First-principles data

[PBEsol on r²SCAN geometries] Si(100)-(2×1) surface with all dimers doubly occupied by Cl (one per dimer atom), one impact of a neutral 25 eV Ar atom, incident along the normal, aimed at a point 0.1 Å from the highest Si atom, on a line that passes 0.75 Å from Cl 1.9 Å above the top and 0.10 Å from Si at the top, slab at 0 K, at the moment of the greatest force on the projectile (remark: not checked against measurements; one trajectory, not a mean): E_pot − E_pot(slab at rest, projectile at ∞) = 10.01 eV
[r²SCAN+rVV10 on r²SCAN geometries] bare Pt(111), one impact of a neutral 6.8 eV Xe atom, incident at 30° from the normal, on a line that passes 1.34 Å from Pt at the top and 1.09 Å from Pt at the top, slab at 0 K, at the moment of the greatest force on the projectile (remark: not checked against measurements; one trajectory, not a mean): E_pot − E_pot(slab at rest, projectile at ∞) = 2.83 eV